compound	system	theory	remark	result
thermal ALD of molybdenum on Mo(110) with MoF6 as the precursor, followed by NH3 and then H2	doses: 10 Pa for 2 s then 100 Pa for 10 s then 100 Pa for 10 s, with 5 s purges	a mean-field microkinetic model on r²SCAN+rVV10//rev-vdW-DF2 (worse than guessing on published processes)	this model missed its lab check; self-limited growth, with solid MoN favoured	net Mo GPC at 400 °C 1.5 atoms/nm²
thermal atomic layer deposition of Mo3Si from Mo(PF3)6 followed by SiH3CH3 on the Si-terminated Mo3Si(110) surface	doses: 10 Pa for 2 s then 100 Pa for 10 s, with 5 s purges	a mean-field microkinetic model on optB88-vdW//rev-vdW-DF2 (worse than guessing on published processes)	this model missed its lab check; saturation is unsure, as dense layers rebuild the surface; no growth of Mo3Si, with solid C favoured; that may be false, as this functional puts deposition too far uphill	net Mo GPC at 300 °C 0.00 atoms/nm²; net Si GPC at 300 °C 0.00 atoms/nm²; net Mo GPC at 400 °C 0.00 atoms/nm²; net Si GPC at 400 °C 0.00 atoms/nm²
thermal ALD of MoSi2 on Si-terminated hexagonal MoSi2(10-11) from MoCl4, then SiCl4, then H2	doses: 10 Pa for 2 s then 100 Pa for 10 s then 100 Pa for 10 s, with 5 s purges	a mean-field microkinetic model on optB88-vdW//rev-vdW-DF2 (worse than guessing on published processes)	this model missed its lab check; some by-products' volatility is assumed; saturation is unsure, as dense layers rebuild the surface; self-limited growth, off the film's composition	net Mo GPC at 300 °C 0.72 atoms/nm²; net Si GPC at 300 °C 0.00 atoms/nm²; net Mo GPC at 400 °C 1.4 atoms/nm²; net Si GPC at 400 °C 0.0055 atoms/nm²